At the ωB97M-V//ωB97X-D3(BJ) level, gaseous Cu(dmap)2 (name: bis(1-dimethylamino-2-propoxo)copper) (remark: not checked against measurements) shows an adiabatic ionization potential of 6.72 eV and an electron affinity (adiabatic, anion rearranged) of 0.94 eV.

At the PBEsol on HSE06 geometries level, the model's 7 Si atoms bonded to two O and two Si in the Si in a stack of SiO2/Si(001) (model 2) (remark: atoms' shifts narrowly missed their lab check; one small model of the interface; the frozen core made Si's shifts 12% too large in test molecules) shows an average initial-state Si 2p core-level shift relative to the mean binding energy inside the silicon of 0.95 eV, a minimum Si 2p binding energy shift without final-state screening, measured from the average line inside the silicon of 0.76 eV and a maximum initial-state Si 2p core-level shift relative to the mean line inside the Si of 1.22 eV.

At the HISS level, nitrogen incorporated in place of oxygen in an amorphous In-Ga-O network (In-to-Ga ratio of 1 to 2) (at an O site originally bonded to Ga at 1.88 Å, Ga at 1.94 Å, Ga at 2.03 Å, Ga at 2.07 Å) (remark: a learned potential made the glass; not checked against measurements, and a related check on crystals missed; a single hole may be bound too weakly; one site in one model) shows a (+/0) CTL below the CBM of 1.30 eV, a (0/-) CTL below the CBM of 1.60 eV, a (+/0) CTL above the VBM of 2.70 eV and a (0/-) CTL above the VBM of 2.41 eV.

At the HSE06 level, P on the Al site in alpha-Al2O3 (net spin 0 μB at charge 0 and 1 μB at charge -1) shows a mass-weighted lattice relaxation ΔQ between the 0 and -1 charge states of 3.52 amu^½ Å and a maximum atomic displacement between charge states 0 and -1 of 0.35 Å.

At the CCSD(T)//ωB97X-D3(BJ) level, the dissociative attachment process e + GeCl3(NH2) → Cl⁻ + GeCl2(NH2) in the gas phase (remark: not checked against measurements) shows a thermodynamic threshold energy at 0 K of 0.39 eV.

According to rev-vdW-DF2, solid Ga2(C10H22N2O2)(Me)4 (C10H22N2O2 has SMILES CC(C)(C)N([O-])CCN([O-])C(C)(C)C) (molecular crystal, space group C2/c, 2 formula units per primitive cell) has a d_avg(Ga–O) of 1.934 Å, a d_avg(Ga–C) of 1.981 Å, a d_avg(Ga–N) of 2.116 Å, a minimum intermolecular C–H distance of 2.74 Å, a closest intermolecular H···H contact of 2.29 Å and a minimum intermolecular O–C distance of 3.35 Å.

At the HSE06 on r²SCAN geometries level, a Zn atom (bonded to 5 O; 2.42 Å from the defect) at an O vacancy (charge +2; the missing O was bonded to 1 In and 3 Zn; nearest metals Zn at 2.0 Å, In at 2.2 Å, Zn at 2.4 Å, Zn at 2.7 Å and Zn at 3.3 Å) in InGaZnO4 with an amorphous structure (remark: such values missed their lab check; a learned potential made the glass; includes a lasting rearrangement of the glass) shows a ⁶⁷Zn quadrupole coupling C_Q (eQV_zz/h) of -23.5 MHz.

According to optB88-vdW//rev-vdW-DF2, the conversion of the SiCl2OC(CH3)(CHC(CH3)(O)) adsorbate to acetylacetonate and SiCl2 adspecies at the Si-terminated (011) face of IrSi (Miller indices for a unit cell with b < a < c) (acac: acetylacetonate) (remark: not checked against measurements) has a reaction energy with each species adsorbed separately of -0.01 eV.

At the DD-RSH-CAM level, interstitial H in In4AsP3 [P-43m] (an ordered alloy) shows a r_min(H–P), charge state q = +1 of 1.43 Å and a r_min(H–In), charge state q = -1 of 2.14 Å.

According to r²SCAN+rVV10, Cu_3 adsorbed on pristine β-Si3N4(0001) (lowest flat-lying form) (remark: the surface is metastable, as it has a lower form) has a r_min(Cu-Cu) within the cluster of 2.46 Å, a nearest-neighbour distance to surface N of 1.89 Å, a total Bader charge of the cluster of 0.70 e, a sum of the Hirshfeld spin moments of the cluster atoms of 1.5 Bohr magnetons and a cluster/support interaction energy with the isolated cluster kept at its adsorbed geometry (positive for attraction) of 7.57 eV.

According to r²SCAN, an O atom (bonded to 2 In and 1 Zn; 3.97 Å from the defect) at an O vacancy holding two H (charge +2; as one H on metal and a hydroxyl; the missing O was bonded to 2 In and 1 Ga; nearest metals Ga at 1.9 Å, In at 2.1 Å, In at 2.2 Å, Ga at 3.2 Å and Ga at 3.2 Å) in non-crystalline In–Ga–Zn oxide with [In]:[Ga]:[Zn] = 1:3:2 (remark: such values missed their lab check; a learned potential made the glass) has an oxygen-17 quadrupolar coupling C_Q of 6.01 MHz and an asymmetry η_Q of the quadrupole coupling tensor of 0.42.

At the r²SCAN+rVV10 level, a Hf atom (bonded to 3 N and 2 C, and to 2 Si of the surface) of intact adsorbed HfCp(NMe2)3 on bare C54-TiSi2(001) (coverage 0.64 per nm²) (remark: the thin slab distorts; the surface is metastable, as it has a lower form; partly dissociated, with a bond stretched by over 18%) shows a vertical offset Δz from the highest non-H atom of the pre-adsorption surface of 2.5 Å.

According to r²SCAN+rVV10 on r²SCAN geometries, a single Sr impurity in OSG (SiCOH) with a CH3/Si ratio of 1 (charge +1, Fermi level at mid-gap, mean over cells' lowest sites) (remark: not checked against measurements; the glass is a bond-switching model) has an incorporation energy with respect to bulk Sr of -0.30 eV and a solution energy (atomic Sr reference) of -2.27 eV.

At the HSE06 ΔSCF on r²SCAN geometries level, an In atom (neighbours O at 2.08, 2.10, 2.19, 2.19 and 2.20 Å; nearest metal Ga at 3.08 Å; 1.92 Å from the defect) at an O vacancy (charge +2; the missing O was bonded to 3 In; nearest metals In at 1.9 Å, In at 2.2 Å, In at 2.6 Å, In at 3.5 Å and In at 3.7 Å) in non-crystalline In–Ga–Zn oxide with [In]:[Ga]:[Zn] = 10:1:1 (remark: not checked against measurements; a learned potential made the glass; the structure isn't a minimum in HSE06; includes a lasting rearrangement of the glass; without the cell's charged background, about 0.2 eV higher per unit of positive charge) shows a ΔE_B(In 3d) with respect to the pristine-film In average of 0.20 eV.

At the r²SCAN+rVV10 level, CH3COOH(ads) on clean Cu(100) (coverage 0.99 per nm², intact) shows a shortest bond from adsorbate O to surface Cu of 2.06 Å, a maximum adsorption-induced C–O bond length change of -0.037 Å, a maximum adsorption-induced O–H bond length change of 0.025 Å and a largest change in C-C bond length on adsorption of -0.006 Å.

According to RPBE//rev-vdW-DF2, the reaction SiOH* → OH* + Si* on Ru/Si-terminated CsCl-type RuSi(110) (remark: not checked against measurements) has a reaction energy with each species adsorbed separately of 1.14 eV.

According to HSE06, the Mn-B pair (Mn_i–B_Si) in Si (charge 0, spin 2, about Cs symmetry, nucleus: Si with 1 B at 2.08 Å and 3 Si at 2.39 Å, 4.32 Å from the atom with the most spin) has a local spin population from Voronoi analysis of 0.006 electrons, a l = 0 projected spin population in the atom's PAW sphere of 0.004 electrons, a p-orbital spin population in the atom's PAW sphere of 0.001 electrons and a d contribution to the site's PAW-sphere spin magnetisation of 0.001 electrons.

At the r²SCAN + Boltzmann transport with a constant mean free path level, AsPd5Tl [No. 123] (r2SCAN structure) (remark: this method missed its lab check; a component's sign depends on the scattering that is assumed; the bands' parts of the mean Hall coefficient nearly cancel, so unequal scattering could change even its sign) shows a normal Hall coefficient at 295 K (low field along a, negative for n-type conduction) of -1.55 ×10⁻¹⁰ m³/C, an ordinary Hall resistivity per unit field ρ_H/B at 295 K for weak B along c (negative for electron-like conduction) of 7.57 ×10⁻¹⁰ m³/C and a 295 K ordinary Hall coeff. (low field, avg. over directions, − for electrons, + for holes) of 1.49 ×10⁻¹⁰ m³/C.

At the LDA level, Sr-site-substituted SrTiO3 in the perovskite structure (1 Ba per 4 f.u.) ((110) film at -2% biaxial strain, space group Pmm2, pseudocubic axes a ≤ b) (remark: the same calculation in PBEsol on the r2SCAN+rVV10 structure missed its lab check; for one orientation of the dopants) shows an ε_∞ along a of 6.38, a high-frequency dielectric constant along b of 6.38 and a cc component of the high-frequency dielectric tensor ε_∞ of 6.44.

At the HISS + transition-state theory with a kT/h prefactor level, an O vacancy near the interface of amorphous Al2O3 on β-Ga2O3(-201) (6.0 Å into the β-Ga2O3 from interface 1, total charge 0, reaction: the O vacancy + H2 → 2 H on its cations) (remark: one path at one site in one model; the H2 is bound to the site; not checked against measurements) shows a log10 k_r (s⁻¹, ZPE-corrected, T = 125 °C) of -13.8 and a log10 k_r (s⁻¹, ZPE-corrected, T = 400 °C) of -2.7.

According to harmonic transition-state theory on optB88-vdW//rev-vdW-DF2, the reaction Ru(Me-amd)2* → Ru(CH3NC(CH3)NCH2)(Me-amd)* + H* on Al-terminated RuAl(100) (Me-amd: N,N'-dimethylacetamidinate) (remark: the same calculation in rev-vdW-DF2 missed its lab check on barriers; the barrier may be too low, as DFT didn't follow the whole path) has a log10 k_fwd (s⁻¹) at 200 °C of -1.0, a log10 k_fwd (s⁻¹) at 300 °C of 1.3, a log10 k_fwd (s⁻¹) at 400 °C of 2.9 and a log10 of the reverse rate constant in s⁻¹ at 300 °C, per site at unit coverages of -1.4.

At the HSE06 (partly with r²SCAN force constants) + T-matrix and Boltzmann transport level, Se on the N site in AlN (charge -1, no free-carrier scattering, averaged over directions) (remark: the same calculation in r2SCAN missed its lab check on dopants that give free carriers; the defect's scattering is probably a little low) shows a κ_L at 300 K with 1 × 10¹⁷ defects/cm³ of 338 W m-1 K-1, a κ_ph (T = 300 K, n_def = 1 × 10¹⁸ cm⁻³) of 325 W m-1 K-1, a phononic thermal conductivity at 300 K with 1 × 10¹⁹ defects per cubic centimetre of 251 W m-1 K-1, a lattice thermal conductivity κ_L (300 K, 1e20 defects/cm³) of 114 W m-1 K-1 and a lattice part of the thermal conductivity at 300 K with 1 × 10²¹ defects per cm³ of 37.3 W m-1 K-1.

According to r²SCAN on HSE06 geometries, a vacancy of As in zinc-blende GaAs [F-43m] (charge 0, spin 1/2, about Cs symmetry, nucleus: As with 4 Ga at 2.44 to 2.51 Å, 5.99 Å from the atom with the most spin, mean of 2 alike) (remark: this charge is never the stable one) has an eQV_zz/h at the ⁷⁵As nucleus of -23.7 MHz and a local spin population from Voronoi analysis of 0.026 electrons.

At the rev-vdW-DF2 on r²SCAN+rVV10 geometries level, one Pt atom on free-standing monolayer 1H-MoTe2 with two Te vacancies, one in each face and as close as they can be (remark: not checked against measurements; a trap on the path costs more to leave; leaving the opening costs more) shows a barrier to cross the sheet from its landing position of 0.59 eV.